1. PdCo2Pt5Ni2 in P2/m: LDA (remark: doubtful: it includes the strain energy of another functional's geometry) formation enthalpy -0.04 eV atom⁻¹
2. trigonal NbMoSi$_2$C$_4$ in P3m1, No. 156, P3m1 configuration, 20% heteroatomic pairs: PBEsol formation enthalpy 0.15 eV atom⁻¹